Calculated properties

Task: estimate the DFT-r2SCAN result for an H atom (of a hydroxyl; nearest O at 0.989 and 1.76 Å; its O has Zn at 2.02 Å (which has 4 O), Zn at 2.08 Å (4 O), In at 2.46 Å (5 O)) at interstitial H (charge +1; as a hydroxyl; nearest metals Zn at 2.2 Å, Zn at 2.4 Å, Ga at 2.4 Å, In at 2.7 Å and Zn at 2.8 Å) in In-Ga-Zn oxide (amorphous, 1:3:6 metal atomic ratio) (remark: such values missed their lab check, which had only other elements; a learned potential made the glass).
Answer: nuclear quadrupole coupling constant C_Q of ²H 0.224 MHz and η (EFG) 0.04

Task: estimate the DFT-r2SCAN result for an H atom (neighbours Zn at 1.73 Å (which has 3 O), In at 1.90 Å (4 O); nearest O at 2.63 and 2.94 Å) at an O vacancy with one H 2.3 Å away (charge +1; as H on metal; the missing O was bonded to 1 In, 1 Ga and 1 Zn; the metals nearest to the vacant site are In at 2.1 Å, Zn at 2.4 Å, Ga at 3.3 Å, In at 3.5 Å and Zn at 3.7 Å) in low-density amorphous structure of InGaZnO4 at 5.24 grams per cubic centimetre (remark: such values missed their lab check, which had only other elements; a learned potential made the glass; includes a lasting rearrangement of the glass).
Answer: nuclear quadrupole coupling constant C_Q of ²H 0.049 MHz and η (EFG) 0.46

Q: What does DFT-r2SCAN give for an H atom (neighbours Ga at 1.49 Å (which has 3 O); nearest O at 2.08 and 2.69 Å) at interstitial H (charge -1; as H on metal; nearest metals Ga at 1.5 Å, Ga at 2.5 Å, Ga at 2.8 Å, Ga at 3.2 Å and Ga at 3.4 Å) in amorphous Ga2O3 (remark: such values missed their lab check, which had only other elements; a learned potential made the glass; usually not the lowest form at this charge)?
A: The nuclear quadrupole coupling constant C_Q of ²H is 0.095 MHz and the η (EFG) is 0.06.

Task: estimate the HSE06 on r2SCAN geometries result for an H atom (neighbours Zn at 1.65 Å (which has 4 O), Zn at 1.81 Å (4 O); nearest O at 2.42 and 2.65 Å) at interstitial H (charge -1; as H on metal; nearest metals Zn at 1.7 Å, Zn at 1.8 Å, In at 2.9 Å, Zn at 3.0 Å and Zn at 3.2 Å) in amorphous indium zinc oxide with an atomic In:Zn ratio of 1:2 (remark: such values missed their lab check, which had only other elements; a learned potential made the glass; usually not the lowest form at this charge).
Answer: nuclear quadrupole coupling constant C_Q of ²H 0.054 MHz and η (EFG) 0.41

Task: estimate the DFT-r2SCAN result for an H atom (of a hydroxyl; nearest O at 0.975 and 2.01 Å; its O has In at 2.10 Å (which has 5 O), Zn at 2.24 Å (4 O), In at 2.28 Å (6 O)) at interstitial H (charge -1; as a hydroxyl; nearest metals Ga at 2.5 Å, In at 2.6 Å, In at 2.7 Å, Zn at 2.8 Å and In at 2.8 Å) in amorphous In-Ga-Zn oxide (In:Ga:Zn = 3:1:1) (remark: such values missed their lab check, which had only other elements; a learned potential made the glass; it may ionize in a larger cell; metals trap two of the electrons, and in HSE06 such forms are almost never as stable as charge +1).
Answer: nuclear quadrupole coupling constant C_Q of ²H 0.261 MHz and η (EFG) 0.01

Q: What does LAK on r2SCAN geometries give for an H atom (neighbours Ga at 1.57 Å (which has 3 O), Zn at 1.99 Å (4 O); nearest O at 2.41 and 2.82 Å) at an O vacancy holding one H (charge +1; as H on metal; the missing O was bonded to 1 Ga and 2 Zn; nearest metals Ga at 1.8 Å, Zn at 1.9 Å, Zn at 2.1 Å, Zn at 2.9 Å and Ga at 3.3 Å) in In-Ga-Zn oxide (amorphous, 2:1:3 metal atomic ratio) (remark: such values missed their lab check, which had only other elements; a learned potential made the glass)?
A: The nuclear quadrupole coupling constant C_Q of ²H is 0.090 MHz and the η (EFG) is 0.09.

Q: What does LAK on r2SCAN geometries give for an H atom (neighbours Ga at 1.76 Å (which has 3 O), Ga at 1.77 Å (3 O); nearest O at 2.67 and 2.69 Å) at an O vacancy holding one H (charge +1; as H on metal; the missing O was bonded to 3 Ga; nearest metals Ga at 1.8 Å, Ga at 2.0 Å, Ga at 2.5 Å, Ga at 3.4 Å and In at 3.6 Å) in In-Ga-Zn oxide (amorphous, 1:4:1 metal atomic ratio) (remark: such values missed their lab check, which had only other elements; a learned potential made the glass)?
A: The nuclear quadrupole coupling constant C_Q of ²H is 0.058 MHz and the η (EFG) is 0.43.

Q: What does HSE06 on r2SCAN geometries give for an H atom (of a hydroxyl; nearest O at 1.023 and 1.54 Å; its O has In at 2.24 Å (which has 5 O), In at 2.25 Å (6 O), In at 2.26 Å (5 O)) at an O vacancy holding two H (charge +2; as one H on metal and a hydroxyl; the missing O was bonded to 2 In and 2 Zn; nearest metals In at 1.9 Å, Zn at 2.1 Å, Zn at 2.2 Å, In at 2.6 Å and Zn at 3.7 Å) in amorphous In-Ga-Zn oxide (In:Ga:Zn = 5:1:3) (remark: such values missed their lab check, which had only other elements; a learned potential made the glass)?
A: The nuclear quadrupole coupling constant C_Q of ²H is 0.144 MHz and the η (EFG) is 0.03.

Q: What does LAK on r2SCAN geometries give for an H atom (neighbours Ga at 1.55 Å (which has 3 O), Ga at 1.92 Å (4 O); nearest O at 2.23 and 2.52 Å) at interstitial H (charge -1; as H on metal; nearest metals Ga at 1.6 Å, Ga at 1.9 Å, Zn at 3.1 Å, In at 3.1 Å and Ga at 3.4 Å) in In-Ga-Zn oxide (amorphous, 2:1:2 metal atomic ratio) (remark: such values missed their lab check, which had only other elements; a learned potential made the glass; usually not the lowest form at this charge; includes a lasting rearrangement of the glass)?
A: The nuclear quadrupole coupling constant C_Q of ²H is 0.086 MHz and the η (EFG) is 0.24.

Q: What does HSE06 on r2SCAN geometries give for an H atom (neighbours Ga at 1.56 Å (which has 3 O), In at 2.24 Å (5 O); nearest O at 2.69 and 2.85 Å) at an O vacancy holding one H (charge -1; as H on metal; the missing O was bonded to 2 In and 1 Ga; nearest metals Ga at 1.9 Å, In at 2.3 Å, In at 2.5 Å, In at 3.6 Å and Ga at 3.7 Å) in amorphous indium gallium oxide with an atomic In:Ga ratio of 1:1 (remark: such values missed their lab check, which had only other elements; a learned potential made the glass; it may ionize in a larger cell; metals trap two of the electrons, and in HSE06 such forms are almost never as stable as charge +1)?
A: The nuclear quadrupole coupling constant C_Q of ²H is 0.083 MHz and the η (EFG) is 0.10.

Task: estimate the HSE06 on r2SCAN geometries result for an H atom (neighbours Zn at 1.61 Å (which has 3 O), Zn at 1.76 Å (4 O); nearest O at 2.60 and 2.71 Å) at interstitial H (charge -1; as H on metal; nearest metals Zn at 1.6 Å, Zn at 1.8 Å, Zn at 3.1 Å, Zn at 3.2 Å and Ga at 3.3 Å) in amorphous gallium zinc oxide with an atomic Ga:Zn ratio of 1:5 (remark: such values missed their lab check, which had only other elements; a learned potential made the glass; usually not the lowest form at this charge).
Answer: nuclear quadrupole coupling constant C_Q of ²H 0.093 MHz and η (EFG) 0.02

Q: What does LAK on r2SCAN geometries give for an H atom (of a hydroxyl; nearest O at 0.978 and 1.84 Å; its O has In at 2.09 Å (which has 5 O), In at 2.16 Å (6 O)) at an O vacancy holding two H (charge +2; as one H on metal and a hydroxyl; the missing O was bonded to 2 In and 1 Zn; nearest metals Zn at 1.8 Å, In at 2.2 Å, In at 2.5 Å, In at 3.4 Å and In at 3.4 Å) in amorphous indium zinc oxide with an atomic In:Zn ratio of 5:1 (remark: such values missed their lab check, which had only other elements; a learned potential made the glass)?
A: The nuclear quadrupole coupling constant C_Q of ²H is 0.252 MHz and the η (EFG) is 0.07.

Task: estimate the DFT-r2SCAN result for an H atom (of a hydroxyl; nearest O at 0.969 and 2.23 Å; its O has Ga at 1.88 Å (which has 5 O), Zn at 2.01 Å (3 O)) at interstitial H (charge -1; as a hydroxyl; nearest metals Ga at 2.4 Å, Zn at 2.5 Å, Zn at 3.1 Å, Ga at 3.1 Å and Zn at 3.2 Å) in amorphous gallium zinc oxide with an atomic Ga:Zn ratio of 2:1 (remark: such values missed their lab check, which had only other elements; a learned potential made the glass; it may ionize in a larger cell; metals trap two of the electrons).
Answer: nuclear quadrupole coupling constant C_Q of ²H 0.288 MHz and η (EFG) 0.06

Task: estimate the DFT-r2SCAN result for an H atom (neighbours Zn at 1.59 Å (which has 3 O), Zn at 1.72 Å (3 O); nearest O at 2.42 and 2.46 Å) at interstitial H (charge -1; as H on metal; nearest metals Zn at 1.6 Å, Zn at 1.7 Å, In at 3.0 Å, Zn at 3.0 Å and In at 3.1 Å) in amorphous In-Zn oxide (In:Zn = 1:3) (remark: such values missed their lab check, which had only other elements; a learned potential made the glass; the structure isn't a minimum in HSE06; usually not the lowest form at this charge; the sign means little, as η is near 1).
Answer: nuclear quadrupole coupling constant C_Q of ²H 0.048 MHz and η (EFG) 0.93

Q: What does DFT-r2SCAN give for an H atom (neighbours Ga at 1.66 Å (which has 4 O), Zn at 1.84 Å (4 O); nearest O at 2.47 and 2.49 Å) at an O vacancy holding one H (charge -1; as H on metal; the missing O was bonded to 2 Ga and 1 Zn; nearest metals Zn at 1.7 Å, Ga at 1.9 Å, Zn at 2.5 Å, Zn at 3.0 Å and Ga at 3.1 Å) in amorphous gallium zinc oxide with an atomic Ga:Zn ratio of 1:1 (remark: such values missed their lab check, which had only other elements; a learned potential made the glass; metals trap two of the electrons; includes a lasting rearrangement of the glass)?
A: The nuclear quadrupole coupling constant C_Q of ²H is 0.044 MHz and the η (EFG) is 0.82.

Q: What does HSE06 on r2SCAN geometries give for an H atom (of a hydroxyl; nearest O at 1.003 and 1.64 Å; its O has Ga at 1.89 Å (which has 4 O), In at 2.33 Å (6 O), In at 2.35 Å (6 O)) at interstitial H (charge +1; as a hydroxyl; nearest metals Ga at 2.3 Å, In at 2.4 Å, Ga at 2.6 Å, In at 3.0 Å and In at 3.4 Å) in amorphous indium gallium oxide with an atomic In:Ga ratio of 2:1 (remark: such values missed their lab check, which had only other elements; a learned potential made the glass)?
A: The nuclear quadrupole coupling constant C_Q of ²H is 0.190 MHz and the η (EFG) is 0.16.

Task: estimate the HSE06 on r2SCAN geometries result for an H atom (of a hydroxyl; nearest O at 1.027 and 1.47 Å; its O has In at 2.23 Å (which has 6 O), In at 2.24 Å (5 O), In at 2.35 Å (6 O)) at interstitial H (charge -1; as a hydroxyl; nearest metals In at 2.3 Å, In at 2.4 Å, In at 2.7 Å, In at 2.9 Å and In at 2.9 Å) in amorphous indium gallium oxide with an atomic In:Ga ratio of 3:1 (remark: such values missed their lab check, which had only other elements; a learned potential made the glass; metals trap two of the electrons, and in HSE06 such forms are almost never as stable as charge +1).
Answer: nuclear quadrupole coupling constant C_Q of ²H 0.134 MHz and η (EFG) 0.15

Task: estimate the DFT-r2SCAN result for an H atom (neighbours In at 1.91 Å (which has 5 O), In at 2.01 Å (5 O), In at 2.43 Å (6 O); nearest O at 2.50 and 2.55 Å; H at 2.17 Å) at an O vacancy holding two H (charge 0; as two H on metals; the missing O was bonded to 2 In and 1 Ga; nearest metals Ga at 2.0 Å, In at 2.0 Å, In at 2.2 Å, Ga at 3.2 Å and Ga at 3.4 Å) in In-Ga-Zn oxide (amorphous, 3:2:1 metal atomic ratio) (remark: such values missed their lab check, which had only other elements; a learned potential made the glass).
Answer: nuclear quadrupole coupling constant C_Q of ²H 0.047 MHz and η (EFG) 0.27

Q: What does LAK on r2SCAN geometries give for an H atom (neighbours Ga at 1.54 Å (which has 3 O); nearest O at 2.77 and 2.82 Å) at an O vacancy holding one H (charge -1; as H on metal; the missing O was bonded to 3 Ga; nearest metals Ga at 1.5 Å, Ga at 1.9 Å, Ga at 2.0 Å, Zn at 2.5 Å and Zn at 3.4 Å) in amorphous gallium zinc oxide with an atomic Ga:Zn ratio of 1:2 (remark: such values missed their lab check, which had only other elements; a learned potential made the glass; it may ionize in a larger cell; metals trap two of the electrons, and in HSE06 such forms are almost never as stable as charge +1)?
A: The nuclear quadrupole coupling constant C_Q of ²H is 0.082 MHz and the η (EFG) is 0.02.

Q: What does DFT-r2SCAN give for an H atom (neighbours Ga at 1.70 Å (which has 4 O), In at 2.16 Å (5 O); nearest O at 2.48 and 2.48 Å) at interstitial H (charge -1; as H on metal; nearest metals Ga at 1.7 Å, In at 2.2 Å, Ga at 2.8 Å, Zn at 2.9 Å and In at 3.0 Å) in amorphous In-Ga-Zn oxide (In:Ga:Zn = 2:3:1) (remark: such values missed their lab check, which had only other elements; a learned potential made the glass; usually not the lowest form at this charge; includes a lasting rearrangement of the glass)?
A: The nuclear quadrupole coupling constant C_Q of ²H is 0.063 MHz and the η (EFG) is 0.07.

Q: What does LAK on r2SCAN geometries give for an H atom (neighbours In at 1.75 Å (which has 5 O); nearest O at 2.72 and 2.82 Å) at an O vacancy holding one H (charge -1; as H on metal; the missing O was bonded to 4 In; nearest metals In at 2.0 Å, In at 2.5 Å, In at 2.5 Å, Ga at 2.7 Å and In at 3.2 Å) in In-Ga-Zn oxide (amorphous, 10:1:1 metal atomic ratio) (remark: such values missed their lab check, which had only other elements; a learned potential made the glass; it may ionize in a larger cell; metals trap two of the electrons, and in HSE06 such forms are almost never as stable as charge +1; includes a lasting rearrangement of the glass)?
A: The nuclear quadrupole coupling constant C_Q of ²H is 0.061 MHz and the η (EFG) is 0.03.